DFT results

[transition-state theory on ωB97M-V//r²SCAN+rVV10] H-terminated Si(100)-(2×1), one H per surface dimer atom, reaction BCl3 → BCl2* + Cl*, supercell area 1.18 nm², p_gas = 10 Pa (remark: r2SCAN+rVV10 missed its lab check on sticking probabilities; with estimated vibrations): log10 k_fwd (k_fwd in s⁻¹, adsorbed reactant) at 250 °C = -7.9
[r²SCAN+rVV10 with PBEsol's Born charges and ε∞] anatase TiO2 with 1 Ti replaced by Si in a supercell of 8 formula units, (101) film at +2% biaxial strain, space group Cm, the ideal anatase cell's axes, single domain at 0 K and fixed strain (remark: this method missed its lab check): out-of-plane ε_r between E = −1 and +1 MV/cm = 35.2, P_ind normal to the film (E = 1 MV/cm, stiffer sense) = 3.02 μC/cm2, out-of-plane energy storage density at 1 MV/cm (stiffer polarity) = 1.51 J/cm³
[RPBE] N2 on clean Cu(111), intact molecule, surface coverage 1.14 nm^-2 (remark: the same calculation in r2SCAN+rVV10 missed its lab check): E_ad (negative values indicate attraction to the surface) = -0.01 eV
[r2SCAN] 4H-SiC (space group P63mc), vanadium (V, which isn't a vacancy) on Si's site next to interstitial C, 4H polytype, charge -1, C3v symmetry: bond length r(C–C) in the defect center = 1.383 Å, total spin magnetic moment = 0 μB
[LAK] krutaite (copper diselenide), geometry optimized at the r²SCAN level: product of bulk resistivity and electron mean free path, ρ₀λ, for constant mean free path = 15.3 ×10⁻¹⁶ Ω m²
[r²SCAN+rVV10 on rescaled rev-vdW-DF2 geometries] C out-diffusion at the Ir(100) surface, 1.7 C atoms/nm², from the lowest-energy site at a depth of 2.15–4.3 Å to the lowest-energy site within 2.15 Å below the surface (remark: the real surface reconstructs, unlike this one): overall classical barrier height (ZPE excluded) = 1.87 eV
[RPA+rSE@PBEsol//r²SCAN+rVV10] SiH4 adsorbed on fluorinated monoclinic HfO2(-111), with 18.3 F per nm², coverage 0.76 per nm², intact (remark: not checked against measurements; the surface is metastable, as it has a lower form): E_ad (negative values indicate attraction to the surface) = -0.32 eV
[PBEsol (partly with r²SCAN force constants) + T-matrix and Boltzmann transport] cubic indium arsenide (space group F-43m), As-site Sb, defect charge q = 0, n_def = 1 × 10^20 cm^-3, T = 300 K, RTA solution (remark: the same calculation in r2SCAN missed its lab check; the host's gap nearly or wholly closes in this functional): frequency below which phonons carry 50% of the heat = 0.95 THz, phonon mean free path Λ corresponding to a normalized cumulative thermal conductivity of 50% = 300 nm
[r²SCAN-D4//ωB97X-D3(BJ)] gas-phase negative ion formation via e⁻ + RhH(OAc)2 → Rh(OAc)2⁻ + H (remark: not checked against measurements): thermodynamic energy threshold E_thr at 0 K = 1.20 eV
[PBEsol] La,Gd-codoped polar orthorhombic (Pca2_1) ZrO2 with La on 6.25% and Gd on 6.25% of the cation sites and compensating vacancies on 3.12% of the O sites, cell and ions relaxed to zero stress, single Zr28La2Gd2O62 SQS cell (remark: not checked against measurements; the polar phase is strongly distorted; 4f levels left out): calculated E_gap (counting any defect levels) = 3.63 eV
[r²SCAN with HSE06 band edges] zinc-blende AlAs (space group F-43m), interstitial C (remark: a lower state may be missing): most positive stable charge state = 1 e, minimum stable charge q_min = -2 e
[RPBE on rescaled rev-vdW-DF2 geometries] substitutional Si impurity at a lattice site 4.4 Å beneath the (110) surface of W (remark: the same calculation in rev-vdW-DF2 missed its lab check on pure metals): E_sub (Si replacing W, solid Si and W as references) = 0.51 eV
[r²SCAN+rVV10] ZrO2:Ti (Pca2₁, Ti on 25% of cation sites), cell and ions relaxed to zero stress, single Zr24Ti8O64 SQS cell: average clamped static dielectric constant = 36.8, long-axis (a) static dielectric constant, strain-clamped = 23.0, static relative permittivity ε_r along the b axis at constant strain = 41.0, static dielectric tensor component ε_33 at fixed strain, with 3 along the polar axis c = 46.5
[HSE06] interstitial H near the interface of a-SiO2 on a-InGaZnO4 (interface model 2), 0.9 Å from interface 2 in a-SiO2, bonded to 1 O for q = +1 and to 1 Zn for q = -1 (remark: one site in one model; its depth differs with its charge; this method missed its lab check): effective correlation energy U (negative for negative-U behavior), charge state 0 = -3.67 eV
[ωB97X-D3(BJ)] gas-phase reaction RuO4 + Si(OH)2(OSiH3)2 → RuO3(OSi(OH)(OSiH3)2)(OH), second reactant: a molecular model of a geminal silanol; surface modeled: silica (remark: a species has a lower, rearranged form): ΔS of reaction at 1 bar and 298 K = -168.2 J/(mol K), ΔZPVE from reactants to products = 6.7 kJ mol⁻¹
[r²SCAN-D4//ωB97X-D3(BJ)] the gas-phase dissociative ionization e⁻ + MoCpBr2 → MoCpBr⁺ + Br + 2 e⁻ (remark: not checked against measurements): thermodynamic energy threshold E_thr at 0 K = 9.94 eV